At the DFT-PBEsol level, a neutral vacant manganese site (Va_Mn) in MnSe2 (Pa-3) (supercell of 24 atoms) shows a mean radial shift ⟨Δr⟩ of the defect's first neighbours (negative if inward) of 0.065 Å and a maximum atomic displacement in the host lattice of 0.069 Å.
According to DFT-r2SCAN, a neutral vacant zinc site (Va_Zn) (site 3 of 5) in Zn5CdSe5Te (Cm) (supercell of 36 atoms) has a mean radial shift ⟨Δr⟩ of the defect's first neighbours (negative if inward) of -0.077 Å and a maximum atomic displacement in the host lattice of 0.199 Å.
At the DFT-PBEsol level, a neutral vacant gallium site (Va_Ga) (6-fold site) in AlGaO3 (P1) (supercell of 30 atoms) shows a mean radial shift ⟨Δr⟩ of the defect's first neighbours (negative if inward) of 0.158 Å and a maximum atomic displacement in the host lattice of 0.323 Å.
According to DFT-PBEsol, a neutral vacant oxygen site (Va_O) (next to 2 Nb) in NbTiPb2O6 (P4/mmm) (supercell of 30 atoms) has a mean radial shift ⟨Δr⟩ of the defect's first neighbours (negative if inward) of 0.057 Å and a maximum atomic displacement in the host lattice of 0.183 Å.
At the DFT-PBEsol level, a neutral vacant niobium site (Va_Nb) (next to 2 As and 4 P) in ordered NbAs0.5P0.5 (Imm2) (36-atom supercell at -0.75% (001) epitaxial strain, {001} in tetragonal indexing) shows a mean radial shift ⟨Δr⟩ of the defect's first neighbours (negative if inward) of -0.036 Å and a maximum atomic displacement in the host lattice of 0.113 Å.
At the DFT-PBEsol level, a neutral vacant platinum site (Va_Pt) in Ni5PtMn2 (P4/mmm) (supercell of 32 atoms) shows a mean radial shift ⟨Δr⟩ of the defect's first neighbours (negative if inward) of -0.057 Å and a maximum atomic displacement in the host lattice of 0.097 Å.
At the DFT-r2SCAN level, a neutral vacant magnesium site (Va_Mg) (site 1 of 2) in C14 YMg2 (supercell of 36 atoms) (remark: doubtful: the result may have an error that comes from the set-up or the analysis) shows a mean radial shift ⟨Δr⟩ of the defect's first neighbours (negative if inward) of -0.055 Å.
According to DFT-PBE, a neutral Zn vacancy in ZnCr2O4 (I41/amd) (28-atom cell) has a mean radial shift ⟨Δr⟩ of the defect's first neighbours (negative if inward) of 0.097 Å and a maximum atomic displacement in the host lattice of 0.098 Å.
According to DFT-PBE, a neutral F vacancy (next to 1 Fe and 2 Ni) in FeNiF4 (Cmmm) (24-atom cell) has a mean radial shift ⟨Δr⟩ of the defect's first neighbours (negative if inward) of -0.050 Å and a maximum atomic displacement in the host lattice of 0.124 Å.
At the DFT-PBEsol level, a neutral Al-on-Sc antisite in C15 ScAl2 (Fd-3m) (24-atom cell) shows a mean radial shift ⟨Δr⟩ of the defect's first neighbours (negative if inward) of 0.008 Å and a maximum atomic displacement in the host lattice of 0.107 Å.
At the DFT-PBE level, a neutral vacant aluminum site (Va_Al) in AlIn2SbAs2 (I-4m2) (biaxial ε_∥ = -3%, (001) plane in the ordered lattice's basis, cell size 30 atoms) shows a mean radial shift ⟨Δr⟩ of the defect's first neighbours (negative if inward) of -0.226 Å and a maximum atomic displacement in the host lattice of 0.252 Å.
At the DFT-PBE level, a neutral N vacancy in Ti2N2O (Cmc21) (30-atom cell) shows a mean radial shift ⟨Δr⟩ of the defect's first neighbours (negative if inward) of -0.019 Å and a maximum atomic displacement in the host lattice of 0.154 Å.
At the rev-vdW-DF2 level, a neutral Se-on-Mo antisite in TiMoSe2Te2 (P3m1) (24-atom cell) shows a mean radial shift ⟨Δr⟩ of the defect's first neighbours (negative if inward) of 0.183 Å and a maximum atomic displacement in the host lattice of 0.241 Å.
According to DFT-r2SCAN, a neutral Pt vacancy in K2PtCl4 (P4/mmm) (28-atom cell) has a mean radial shift ⟨Δr⟩ of the defect's first neighbours (negative if inward) of 0.308 Å and a maximum atomic displacement in the host lattice of 0.308 Å.
At the DFT-r2SCAN level, a neutral vacant silicon site (Va_Si) (next to 1 Ge and 3 Si) in ordered Ge0.25Si0.75 (P3m1) (supercell of 72 atoms) shows a mean radial shift ⟨Δr⟩ of the defect's first neighbours (negative if inward) of -0.109 Å and a maximum atomic displacement in the host lattice of 0.247 Å.
At the DFT-PBE level, a neutral vacant sulfur site (Va_S) (site 1 of 4) in Zn3Cd2S4Se (Cm) (supercell of 30 atoms) shows a mean radial shift ⟨Δr⟩ of the defect's first neighbours (negative if inward) of -0.027 Å and a maximum atomic displacement in the host lattice of 0.926 Å.